Simulation summary

alpha-quartz germanium dioxide, N_O-Y_Ge pair by HSE06 (remark: N_O–Y_Ge(+3) can rearrange into a lower defect; N_O–Y_Ge(+3) may not be converged; N_O–Y_Ge can rearrange into a lower defect; a lower state of N_O–Y_Ge(+3) may be missing; the host may rearrange around N_O(+2); Y_Ge can rearrange into a lower defect; the host may rearrange around Y_Ge(+1)) -> binding energy (positive if they attract) (N_O(+2) + Y_Ge(+1) → N_O–Y_Ge(+3)) 2.48 eV
pyrite-type magnesium ditelluride, Se_Te by r2SCAN+rVV10 with HSE06 band edges -> transition level above valence band (0/-1) 1.53 eV, transition level below conduction band (0/-1) 0.28 eV
orthorhombic Cu3PSe2S2 (space group Pmn21, no. 31), v_Cu, site 2a at 0 0.17 0 by HSE06 -> transition level above valence band (0/-1) 0.06 eV, transition level below conduction band (0/-1) 1.51 eV
SrFe3(PO4)3 (space group Imma), (110) surface, ending in half a plane of Fe over O by r2SCAN+U -> surface energy 0.67 J/m2
Nb14S5 (space group Pnma) by r²SCAN -> formation energy -0.65 eV/atom
Pt0.85Mo0.15Se2 (space group P-3m1), random alloy by r2SCAN+rVV10 -> formation energy -0.42 eV/atom
(101)-oriented tetragonal CaMnIrGe2 surface (space group I-4m2, no. 119), top layer a half-occupied layer of Ca, then Mn by r²SCAN -> work function 2.52 eV
CuAuGa2O4 (space group P-6m2), Cr on Cu's site, in the growth that favours it most by r2SCAN with HSE06 band edges -> formation energy with Fermi level in mid gap 3.73 eV
chalcopyrite cadmium tin phosphide (space group I-42d, no. 122), v_Cd by r2SCAN+rVV10 with HSE06 band edges (remark: further charges may be stable) -> transition level above valence band (+2/+1) 0.29 eV, transition level below conduction band (+2/+1) 0.91 eV, transition level above valence band (+1/-2) 0.48 eV, transition level below conduction band (+1/-2) 0.72 eV
Si2ON2 (space group Cmc21), Mg on Si's site by r2SCAN with HSE06 band edges -> unpaired electrons (charge +4) 0.00, unpaired electrons (charge +2) 0.00, unpaired electrons (charge 0) 2, unpaired electrons (charge -1) 1, unpaired electrons (charge -2) 0.00
BaSb$_{2}$B$_{2}$O$_{7}$ (space group R32), substitutional samarium impurity at the antimony site by r2SCAN with HSE06 band edges -> unpaired electrons outside 4f shells (charge +1) 1, unpaired electrons outside 4f shells (charge 0) 0.00
SrTiSiO5 (space group C2/c), Li on Sr's site, in the growth that favours it most by r2SCAN with HSE06 band edges -> formation energy with Fermi level at valence band top (charge +2) 0.70 eV, formation energy with Fermi level at valence band top (charge -1) 3.23 eV
(11-20)-oriented rhombohedral SnGe3Te4 surface (space group R3m, no. 160), top layer a half-occupied layer of Ge2Te2, then SnGeTe2 by r2SCAN+rVV10 -> surface energy 0.47 J/m2
rhombohedral Mn3PtTe8 (space group R-3m, no. 166) by r2SCAN+rVV10 -> calculated layer band gap 0.00 eV
orthorhombic barium metasilicate (space group P212121, no. 19), barium diffusion via vacancies, ion charge: 2, path: the easiest that leads in all three directions by r2SCAN on a learned potential's paths -> migration barrier in all three directions 1.22 eV
Ruddlesden-Popper Sr2HfO4 (space group I4/mmm, no. 139), F_O, site 4e at 0 0 0.16, in the growth that favours it most by r2SCAN with HSE06 band edges (remark: The perfect crystal gains by a distortion that a defect or a carrier set off in another calculation, so it is probably unstable at 0 K, and these numbers are for the undistorted form) -> formation energy with Fermi level in mid gap -1.29 eV